Simulation summary

## Si8C5Ge3 (P-4)
DFT (PBEsol) results
computed energy gap between occupied and unoccupied states: 0.142 eV

## TiCl<sub>3</sub>, two-dimensional structure
hybrid DFT (HSE06) results
computed energy gap between occupied and unoccupied states: 2.567 eV
maximum spin magnetic moment on a single atom: 0.919 μB

## Ta<sub>2</sub>As<sub>3</sub>P (#8)
DFT (PBEsol) results
computed energy gap between occupied and unoccupied states: 0.000 eV

## Hf<sub>3</sub>ZrS<sub>5</sub>Se<sub>3</sub> (#8), vanadium substituting for hafnium (next to 4 S and 2 Se), 1 in every 6 substituted
PBE+D3(BJ) results
computed energy gap between occupied and unoccupied states: 0.000 eV

## WSn<sub>2</sub> (#180)
DFT (PBE) results
computed energy gap between occupied and unoccupied states: 0.000 eV

## Bi<sub>2</sub>TeSe (#156), iodine substituting for selenium (ISe) (site 1 of 3), 1 in every 9 substituted
PBE+D3(BJ) results
computed energy gap between occupied and unoccupied states: 0.000 eV

## PbSi<sub>5</sub>C<sub>6</sub> (#156), nitrogen substituting for carbon (NC) (site 6 of 6), 4.17% N substitution
DFT (PBE) results
computed energy gap between occupied and unoccupied states: 0.000 eV

## Ge13Si3 (P3m1)
WC results
computed energy gap between occupied and unoccupied states: 0.088 eV

## Ge<sub>7</sub>Si<sub>3</sub> (#8), neutral germanium interstitial (Ge<sub>i</sub>), 30-atom host supercell
DFT (PBEsol) results
computed energy gap between occupied and unoccupied states: 0.000 eV

## BiSb<sub>3</sub>Te<sub>6</sub> (#8)
revPBE+D3 results
computed energy gap between occupied and unoccupied states: 0.041 eV

## chalcopyrite CuGaSe2 (I-42d), Mg substituting for Cu, under -1.6% of biaxial strain in the (001) plane, 1 in 8
WC results
computed energy gap between occupied and unoccupied states: 0.000 eV

## zinc-blende GaSb (#216), cadmium substituting for gallium (CdGa), 25% Cd substitution
rSCAN results
computed energy gap between occupied and unoccupied states: 0.000 eV

## In<sub>2</sub>AlSb<sub>3</sub> (#156)
PBE+D3(BJ) results
computed energy gap between occupied and unoccupied states: 0.151 eV

## In<sub>6</sub>N<sub>2</sub>As<sub>3</sub>Sb (#156), neutral vacant arsenic site (VAs) (site 3 of 3), 36-atom host supercell
SCAN results
computed energy gap between occupied and unoccupied states: 0.000 eV

## Ag2PdP2O7 (C2/c), N substituting for O (site 2 of 4), 1 in 14
DFT (PBE) results
computed energy gap between occupied and unoccupied states: 0.000 eV

## Bi<sub>2</sub>Sb<sub>4</sub>Te<sub>9</sub> (#2), iodine substituting for tellurium (ITe) (site 3 of 5), 1 in every 18 substituted
DFT-LDA results
computed energy gap between occupied and unoccupied states: 0.000 eV